MgSc₄Al₆O₁₆ (magnesium scandium aluminum oxide) (space group C2, no. 5), neutral missing O atom, under oxygen-rich conditions by r²SCAN => ΔE_f 6.6 eV
AlSr₃NaSb₂Se₂ (space group P2/m, no. 10), neutral missing Se atom, under selenium-rich conditions by r²SCAN => ΔE_f 5.1 eV
zinc-blende ZnS, neutral missing Zn atom, under zinc-rich conditions by r2SCAN+rVV10 => ΔE_f 4.6 eV
LiAg₂VS₄ (lithium silver vanadium sulfide) (space group I4̄, no. 82), neutral missing Ag atom, under silver-rich conditions by r2SCAN+rVV10 => ΔE_f 1.1 eV
K₄Ta₂Se₉ (potassium tantalum selenide) (space group P1̄, no. 2), neutral missing Ta atom, under tantalum-rich conditions by r²SCAN => ΔE_f 4.2 eV
Cd₂Li₈As₂Se₃ (space group R3̄m, no. 166), neutral missing Se atom, under selenium-rich conditions by r2SCAN+rVV10 => ΔE_f 5.0 eV
CuY₂CsTe₂Se₂ (space group P3m1, no. 156), neutral missing Te atom, under tellurium-rich conditions by r2SCAN+rVV10 => ΔE_f 3.7 eV
Nb₂OsB₂ (niobium osmium boride) (space group P4/mnc, no. 128), neutral missing Nb atom, under niobium-rich conditions by r²SCAN => ΔE_f 3.4 eV
Sc₃GeN₂ (space group P6₃/mmc, no. 194), neutral missing N atom, under nitrogen-rich conditions by r²SCAN => ΔE_f 5.0 eV
Sc4Ag2GaAl (space group P4/mmm), neutral Ga vacancy, Ga-rich by r²SCAN => ΔE_f 2.7 eV
W₁₁Cu₂₁Se₄S₄₀ (space group C2, no. 5), neutral missing Cu atom, under copper-rich conditions by r²SCAN => ΔE_f 1.4 eV
Mo₁₅Se₁₉ (molybdenum selenide) (space group P6₃/m, no. 176), neutral missing Se atom, under selenium-rich conditions by r²SCAN => ΔE_f 2.5 eV
Ag4Be8Si3O16 (space group P-3m1), neutral O vacancy, O-rich by HSE => ΔE_f 4.5 eV
Mn₁₀Si₉BN₂₀ (space group I4̄, no. 82), neutral missing N atom, under nitrogen-rich conditions by r²SCAN => ΔE_f 1.9 eV
NaBeN (sodium beryllium nitride) (space group P4/nmm, no. 129), neutral missing N atom, under nitrogen-rich conditions by r²SCAN => ΔE_f 4.1 eV
Bi₃SrBa₆KTe₃ (space group R3, no. 146), neutral missing Te atom, under tellurium-rich conditions by r2SCAN+rVV10 => ΔE_f 4.6 eV
Hf-Ag-Hg compound Hf₆AgHg (space group Pm3̄, no. 200), neutral missing Hg atom, under mercury-rich conditions by r2SCAN+rVV10 => ΔE_f 3.8 eV
Cd₃Mg₂TeSe₄ (space group I4̄m2, no. 119), neutral missing Te atom, under tellurium-rich conditions by r2SCAN+rVV10 => ΔE_f 3.7 eV
NbO₅As (space group Cc, no. 9), neutral missing O atom, under oxygen-rich conditions by r²SCAN => ΔE_f 2.3 eV
SnIn₄Pt₆Nb₂Hf₄Sb (space group C2, no. 5), neutral missing In atom, under indium-rich conditions by r²SCAN => ΔE_f 3.2 eV
Zr2Re7N14 (space group Amm2), neutral N vacancy, N-rich by r²SCAN => ΔE_f 0.9 eV
Tl₃Ru₄O₁₄ (thallium ruthenium oxide) (space group C2, no. 5), neutral missing O atom, under oxygen-rich conditions by r²SCAN => ΔE_f 0.8 eV
KY₂AgTe₄ (potassium yttrium silver telluride) (space group Cmcm, no. 63), neutral missing Te atom, under tellurium-rich conditions by r2SCAN+rVV10 => ΔE_f 2.2 eV
Mg₂CaLi₂GeTe₂ (space group R3̄m, no. 166), neutral missing Te atom, under tellurium-rich conditions by r2SCAN+rVV10 => ΔE_f 4.3 eV
CsCl-type AlSc, neutral missing Sc atom, under scandium-rich conditions by r²SCAN => ΔE_f 1.4 eV
zircon-type ScAsO4 (space group I41/amd), neutral O vacancy, O-rich by r2SCAN0 => ΔE_f 2.9 eV
CoGeTeO₆ (space group P4₂nm, no. 102), neutral missing O atom, under oxygen-rich conditions by r2SCAN+U => ΔE_f 2.6 eV
MnV₂S₃ (manganese vanadium sulfide) (space group Immm, no. 71), neutral missing Mn atom, under manganese-rich conditions by r²SCAN => ΔE_f 1.2 eV
Sc-Ti-Ni-Pt compound ScTiNi₂Pt₄ (space group I4/mmm, no. 139), neutral missing Ni atom, under nickel-rich conditions by r²SCAN => ΔE_f 1.4 eV
Zr₈O₃N₂ (space group C2/m, no. 12), neutral missing N atom, under nitrogen-rich conditions by r²SCAN => ΔE_f 3.7 eV
Mo-Ni-Pt compound Mo₂NiPt₃ (space group Pmmn, no. 59), neutral missing Ni atom, under nickel-rich conditions by r²SCAN => ΔE_f 2.1 eV
BaCoN (space group Pnma), neutral N vacancy, N-rich by r²SCAN => ΔE_f 2.9 eV